DFT results

Compound	Symmetry	Case	Theory	Remark	Result	experiment
MnPd7Bi2As2	I4/mmm	-	DFT (r2SCAN)	-	magnetization 0.22 T; spin polarisation at the Fermi level 7 %	-
NaAcW2O8	I-4	-	DFT (r2SCAN)	-	principal component of the electric field gradient at the sodium site -0.32 ×10²¹ V/m²; quadrupole asymmetry parameter for sodium 0.00; Na NQCC (absolute value) 0.798 MHz; highest zero-field quadrupole resonance frequency of the Na nuclei 0.399 MHz; principal component of the electric field gradient at the actinium site -17.1 ×10²¹ V/m²; quadrupole asymmetry parameter for actinium 0.00	-
Ba3Mg8Zn3	Immm	-	DFT (r2SCAN)	metallic, and in good metals electrons carry most of the heat	K/μ 1.91; longitudinal sound velocity v_L 3.69 km/s; S-wave velocity V_S 2.05 km/s; average sound speed v_avg 2.28 km/s; θ_Debye 221 K; minimum lattice thermal conductivity 0.46 W/m·K	-
LaNiRh2B	P4/mmm	-	DFT (r2SCAN)	-	lanthanum 5d occupation number per atom 2.2; centroid of the occupied La 5d PDOS (E_F = 0) -3.37 eV; lanthanum 4f occupation number per atom 0.3; centroid of the occupied La 4f PDOS (E_F = 0) -2.59 eV; nickel 3d occupation number per atom 8.8; centroid of the occupied Ni 3d PDOS (E_F = 0) -2.16 eV	-
Mn3Co	P4/mmm	-	DFT (r2SCAN)	-	bare plasma frequency ω_pl 3.67 eV; root-mean-square Fermi velocity 3.17 ×10⁵ m/s; figure of merit ρ_0λ 12.4 ×10⁻¹⁶ Ω m²; minimum plasma energy ħω_p 3.55 eV; maximum Drude plasma frequency 3.73 eV; ρ × λ (best axis) 12.3 ×10⁻¹⁶ Ω m²	-
Y4RuTe3	Cmmm	-	hybrid DFT (HSE06)	-	calculated bandgap energy 0.00 eV	-
ordered RaZr0.5Ti0.5O3	Fm-3m	-	DFT (r2SCAN)	-	zirconium 4d occupation number per atom 1.9; occupied Zr 4d band centre relative to the VBM -2.68 eV; titanium 3d occupation number per atom 2.0; occupied Ti 3d band centre relative to the VBM -2.66 eV; oxygen 2p occupation number per atom 5.1; occupied O 2p band centre relative to the VBM -1.70 eV	-
NbRu6Al5	Cmmm	-	DFT (r2SCAN)	-	average partial charge on niobium by Bader partitioning 1.37 e; average partial charge on ruthenium by Bader partitioning -1.89 e; average partial charge on aluminum by Bader partitioning 2.00 e	-
Sr2GaSnN	P21/m	-	r2SCAN+rVV10	-	gallium 4s occupation number per atom 1.1; centroid of the occupied Ga 4s PDOS (E_F = 0) -7.15 eV; gallium 4p occupation number per atom 1.9; centroid of the occupied Ga 4p PDOS (E_F = 0) -3.53 eV; tin 5s occupation number per atom 1.5; centroid of the occupied Sn 5s PDOS (E_F = 0) -7.27 eV	-
La3Zn3Al	C2/m	-	DFT (r2SCAN)	-	spectral extent of optical hyperbolicity 0.00 eV; mean imaginary part of the interband dielectric function from 800 to 2500 nm 47	-
K2CdCl3F	Immm	-	r2SCAN+rVV10	-	mean Bader atomic volume of potassium 21.7 Å^3; mean Bader atomic volume of cadmium 14.5 Å^3; mean Bader atomic volume of chlorine 34.0 Å^3; mean Bader atomic volume of fluorine 16.7 Å^3	-
HfCoZnAl	F-43m	-	DFT (r2SCAN)	-	calculated bandgap energy 0.00 eV	-
ZnV2S4	Ima2	-	r2SCAN shifted to the HSE06 gap	-	calculated onset–gap separation (E_onset − E_gap) 0.19 eV; photon energy hν at the 10 per micron onset of direct absorption 1.61 eV; α at 589 nm (direct transitions only) 38 per μm; ideal solar cell efficiency for a 0.5 μm thick absorber with direct absorption only 26.1 %	-
La2Cu2Au3	Cmcm	-	DFT (r2SCAN)	-	CIELAB lightness L* 78; CIELAB a* (+ red, − green) 2; b* (CIELAB color) 8; C* (CIELAB color) 8	-
Ir3Ga4	R-3m	-	DFT (r2SCAN)	-	shortest Ir–Ga distance 2.50 Å	-
TlCdRhCl6	P312	-	r2SCAN+rVV10	-	average partial charge on thallium by Bader partitioning 0.80 e; average partial charge on cadmium by Bader partitioning 1.21 e; average partial charge on rhodium by Bader partitioning 1.03 e; average partial charge on chlorine by Bader partitioning -0.51 e	-
ScPtZn	Cmcm	-	DFT (r2SCAN)	-	shear modulus 53.3 GPa; Young's modulus 141 GPa; Poisson's ratio (μ) 0.32; density 9.89 g cm⁻³; B 131 GPa; universal anisotropy index A^U 0.27	-
cubic LAO	Pm-3m	-	hybrid DFT (HSE06)	-	calculated bandgap energy 4.86 eV	LaAlO3 (amorphous): band gap 5.6 eV
CdBeSe2	Cm	-	r2SCAN + SOC	-	spin splitting ΔE_VB 5 meV; valence-band spin-splitting constant 0.32 eV Å; spin splitting Δ_CB 0.00 meV	-
LaZr2Si4	Immm	-	DFT (r2SCAN)	-	mean Bader atomic volume of lanthanum 20.4 Å^3; mean Bader atomic volume of zirconium 15.9 Å^3; mean Bader atomic volume of silicon 20.6 Å^3	-
Ti2WSn	P4/mmm	-	DFT (r2SCAN)	-	interband ε_2 at 0.5 eV 36; interband ε_2 at 0.75 eV 30; interband ε_2 at 1 eV 26; interband ε_2 at 1.25 eV 28; interband ε_2 at 1.5 eV 28; interband ε_2 at 2 eV 27	-
La6CoTe2	P-62m	-	r2SCAN+rVV10	-	DOS at E_F 0.77 per eV per atom	-
La2Ni8P	Amm2	-	DFT (r2SCAN)	-	average partial charge on lanthanum by Bader partitioning 1.46 e; average partial charge on nickel by Bader partitioning -0.27 e; average partial charge on phosphorus by Bader partitioning -0.73 e	-
CuNi4Se8	F-43m	-	DFT (r2SCAN)	-	local magnetic moment on Ni 0.06 Bohr magnetons	-
C30H22N4O8	P-1	-	r2SCAN+rVV10 shifted to the HSE06 gap	-	refractive index for 589 nm light polarised at an angle of 32° to the a-axis 1.60; n(589 nm) at 43° from the b axis 1.89; principal refractive index at 589 nm (axis inclined 32° to c) 2.06	-
Li2UMo2O10	P-1	-	r2SCAN shifted to the HSE06 gap + SOC	-	refractive index for 589 nm light polarised at an angle of 16° to the a-axis 1.88; n(589 nm) at 33° from the b axis 1.92; principal refractive index at 589 nm (axis inclined 18° to c) 1.95	-
Ca5Sb2P	Pnma	121Sb Mössbauer spectrum	r2SCAN+rVV10	-	isomer shift (IS) at the Sb site relative to InSb 1.60 mm/s; quadrupole coupling eQV_zz at the Sb site -1.59 mm/s; principal component of the electric field gradient at the antimony site 3.62 ×10²¹ V/m²; quadrupole asymmetry parameter for antimony 0.91	-
ordered Zr2In0.5Al0.5N	P-6m2	-	DFT (r2SCAN)	-	shear modulus 94.7 GPa; Young's modulus 234 GPa; Poisson's ratio (μ) 0.23; density 6.55 g cm⁻³; B 147 GPa; universal anisotropy index A^U 0.05	-
ScHf2Ti3	P-62m	-	DFT (r2SCAN)	-	unscreened Drude plasma energy 3.01 eV; minimum principal-axis bare plasma energy ħω_p,min 2.63 eV; ħω of the lowest plasmon 9.30 eV; fraction of incident sunlight absorbed by an opaque specimen 41 %; visible light transmittance of a 10 nm film 17 %; spectral extent of optical hyperbolicity 0.00 eV	-
orthorhombic SZO	Pnma	-	DFT (r2SCAN)	-	hole effective mass along c 3.6 mₑ; m_h* along b 4.2 mₑ; hole eff. mass (a direction) 4.8 mₑ	-
C16H18N4S2	P21/c	-	r2SCAN+rVV10	-	electron effective mass along [010] 4.3 mₑ; electron m* at 4° relative to [101] 28 mₑ	-
AgMnS2	Cm	-	DFT (r2SCAN)	-	average partial charge on silver by Bader partitioning 0.44 e; average partial charge on manganese by Bader partitioning 1.34 e; average partial charge on sulfur by Bader partitioning -0.89 e	-